Te2O5 (P2_1)
functional: HSE06 hybrid DFT
calculated least direct gap: 3.36 eV

Cs5GeP3 (P-62m)
functional: HSE06 hybrid DFT
calculated least direct gap: 0.95 eV

Si2P4O3F2 (P21)
functional: HSE06 hybrid DFT
calculated least direct gap: 1.70 eV

TbZnSbTe (P3m1)
functional: HSE06 hybrid DFT
remark: 4f levels left out
calculated least direct gap: 1.62 eV

RbCuMgSe2 (I-4m2)
functional: HSE06 hybrid DFT
calculated least direct gap: 2.45 eV
density: 4.34 g/cm³
energy above competing phases: -37 meV/atom

RbAgSe (Pnma)
functional: HSE06 hybrid DFT
calculated least direct gap: 2.98 eV

CaInBr3 (Cmcm)
functional: HSE06 hybrid DFT
calculated least direct gap: 4.13 eV

Au2SO3 (R-3)
functional: HSE06 hybrid DFT
calculated least direct gap: 2.82 eV

Ac2CoAlO6 (Fm-3m)
functional: r2SCAN+U
calculated least direct gap: 2.43 eV

Zn2(NO3)Cl3 (C2)
functional: HSE06 hybrid DFT
calculated least direct gap: 5.65 eV

Rb2LiYBr6 (I4/m)
functional: HSE06 hybrid DFT
calculated least direct gap: 5.49 eV

BaAg2Te2 (Pnma)
functional: r2SCAN+rVV10
calculated least direct gap: 1.10 eV